Q: What does r2SCAN+rVV10 give for a (01-12)-oriented surface of (SOF3)(BF4) [#160]?
A: The surface energy is 0.19 J/m².

Q: What does DFT (r2SCAN) give for a (201)-oriented surface of Ta-Nb-Ni compound Ta5Nb4Ni28 [#12] (spin-unpolarized)?
A: The surface energy is 2.89 J/m².

Task: estimate the DFT (r2SCAN) result for a (111)-oriented surface of β-divanadium hydride [#12].
Answer: surface energy 2.27 J/m²

Task: estimate the DFT (r2SCAN) result for a (231)-oriented surface of scandium tungsten boride (Sc2WB6) [#55].
Answer: surface energy 2.55 J/m²

Task: estimate the DFT (PBEsol) result for the (11-20) surface of Ni4Be4P [R3m] (no spin).
Answer: surface energy 2.14 J/m²

Q: What does DFT (r2SCAN) give for a (051)-oriented surface of tantalum vanadium iridium germanide (Ta2VIr3Ge3) [#44] (remark: may be polar)?
A: The surface energy is 2.35 J/m².

Q: What does r2SCAN+rVV10 give for the (100) surface of Cs2Rb2Te3S3 [P1]?
A: The surface energy is 0.26 J/m².

Q: What does DFT (r2SCAN) give for a (100)-oriented surface of HgGa2SiAs4 [#82]?
A: The surface energy is 0.56 J/m².

Q: What does DFT (r2SCAN) give for the (100) surface of K2Ba2TeO6 [C2/c]?
A: The surface energy is 0.57 J/m².

Q: What does r2SCAN+rVV10 give for a (210)-oriented surface of CaGe4Se5 [#1]?
A: The surface energy is 0.43 J/m².

Task: estimate the DFT (r2SCAN) result for a (11-20)-oriented surface of Lu2O3 (lutetium sesquioxide) [#167].
Answer: surface energy 1.58 J/m²

Task: estimate the DFT (r2SCAN) result for a (010)-oriented surface of Ac2Ge2O7 [#2].
Answer: surface energy 0.77 J/m²

Q: What does DFT (r2SCAN) give for a (0001)-oriented surface of Pd-Zn compound PdZn5 [#189]?
A: The surface energy is 1.06 J/m².

Q: What does DFT (r2SCAN) give for the (101) surface of RuO2 [P42/mnm]?
A: The surface energy is 1.60 J/m².

Task: estimate the DFT (r2SCAN) result for a (01-18)-oriented surface of niobium indium antimonide (Nb8InSb) [#166].
Answer: surface energy 1.92 J/m²

Q: What does DFT (r2SCAN) give for a (100)-oriented surface of terbium scandium selenide (TbScSe2) [#12]?
A: The surface energy is 0.47 J/m².

Task: estimate the r2SCAN+rVV10 result for a (010)-oriented surface of magnesium cadmium telluride (Mg2CdTe3) [#44].
Answer: surface energy 0.42 J/m²

Task: estimate the r2SCAN+rVV10 result for a (011)-oriented surface of CsI2Cl5 [#2].
Answer: surface energy 0.16 J/m²

Q: What does DFT (r2SCAN) give for a (01-12)-oriented surface of TlPbZrTaO6 [#160]?
A: The surface energy is 0.80 J/m².

Task: estimate the r2SCAN+rVV10 result for a (210)-oriented surface of Cs2ScRe(CN)6 [#225] (remark: perhaps lowered by a distortion).
Answer: surface energy 0.78 J/m²

Task: estimate the r2SCAN+rVV10 result for a (101)-oriented surface of Cs2TlAs3P4 [#62].
Answer: surface energy 0.26 J/m²

Q: What does DFT (r2SCAN) give for a (10-11)-oriented surface of Rb-Ba-Bi compound RbBaBi [#189]?
A: The surface energy is 0.34 J/m².

Task: estimate the DFT (PBEsol) result for the (11-24) surface of HfZrBe4 [P6/mmm].
Answer: surface energy 2.35 J/m²

Q: What does DFT (r2SCAN) give for a (310)-oriented surface of Li-Mg-Ag compound Li2MgAg [#225]?
A: The surface energy is 0.71 J/m².